Mn2Co6C [Fm-3m] | r2SCAN | average Mn Bader charge 0.62 e | average Co Bader charge -0.03 e | average C Bader charge -1.06 e
RuTa$_{3}$Se$_{8}$ [Imm2] | r2SCAN+rVV10 | average Ru Bader charge 0.36 e | average Ta Bader charge 1.65 e | average Se Bader charge -0.67 e